formula  space group  system  functional  remark  result
rhombohedral indium(II) selenide  -  point defect Fe_{i}  DFT-HSE06  a lower state may be missing; a further charge may be stable; this method missed its lab check  highest stable charge 2 e; lowest stable charge 0.00 e
amorphous ternary oxide containing gallium and zinc in a mole ratio of 2 to 1  -  O atom (neighbours Ga at 1.89 Å (which has 4 O), Zn at 1.91 Å (3 O), Ga at 2.03 Å (3 O); 2.69 Å from the defect) at an O vacancy (charge 0; the missing O was bonded to 2 Ga and 1 Zn; nearest metals Ga at 1.5 Å, Ga at 1.7 Å, Zn at 2.6 Å, Zn at 3.2 Å and Ga at 3.6 Å)  r²SCAN with half a core hole  such values missed their lab check; a learned potential made the glass  shift of the onset of the O K-edge absorption (relative to the same atom without the defect) -0.35 eV; shift of the centroid of the O K-edge absorption (relative to the same atom without the defect) -0.23 eV
a shorted capacitor of polar (Pca21) Hf0.5Zr0.5O2 (001) between N-ended TiN(111) electrodes  -  4 cation planes thick, ordered alloy, rock-salt TiN strained to fit the film, abrupt single-domain model, polarization counted from cubic fluorite, polarity named as it started, planes counted from the interface that the polarization points away from  r²SCAN+rVV10  not checked against measurements; the film didn't stay uniform, so its phase and any polarization are only the starting ones; an electrode reconstructed  density of states at the Fermi level in cation plane 1 0.00016 per eV per cation; density of states at the Fermi level in cation plane 2 4.1e-05 per eV per cation; density of states at the Fermi level in cation plane 3 0.00029 per eV per cation; density of states at the Fermi level in cation plane 4 0.0048 per eV per cation
MgCl2(10-14) slab  -  reaction Mg(dmpe)* + 2 Cl* → Mg vacancy + MgCl2(dmpe)(g) (dmpe = 1,2-bis(dimethylphosphino)ethane) at a top Mg atom (originally bonded to 5 Cl), 1.56 nm² slab cell  rev-vdW-DF2//r²SCAN+rVV10  not checked against measurements  desorption energy of the etch product 3.08 eV
monoclinic ZrO2  P21/c  N on O's site, on the O site with 3 Zr neighbours at a mean 2.09 Å, net spin 1 μB at charge 0 and 0 μB at charge -1, in a metastable form at charge -1  DD-r²SCAN  one charge is never the lowest (negative U); such values missed their lab check  emission width at 0 K (electron capture at charge 0) 0.57 eV
one Cs atom on suspended single-layer 1H-TaS2 with two vertically aligned S vacancies, one per face  -  adatom at its binding site  rev-vdW-DF2  -  shortest Cs-S distance 3.79 Å
diamond cubic Si  Fd-3m  B on Si's site next to interstitial Si, net spin 0 μB at charge +1 and 1 μB at charge 0  DFT-r2SCAN  one charge is never the lowest (negative U); from an extrapolated curve; such barriers missed their lab check, and real ones can be far lower  classical capture barrier from the configuration-coordinate curves (electron capture at charge +1) 0.17 eV; Marcus capture barrier (electron capture at charge +1) 0.11 eV; Marcus capture barrier (hole capture at charge 0) 0.00 eV
bare InAs(110)  -  etch step *InBr2 + Br2(g) → *InBr2-Br + Br (on 1 As), where Br is shared with In (Br2 splitting its Br-Br bond; once the site has reacted with 2 Br2), 1.57 nm² cell  HSE06-D3(BJ)//r²SCAN+rVV10  not checked against measurements; a higher saddle may lie on the way; a lower path may exist; the saddle covers only a later part of the step; the saddle covers only part of the step; the saddle may be that of another motion  reverse barrier (from an intermediate) 1.93 eV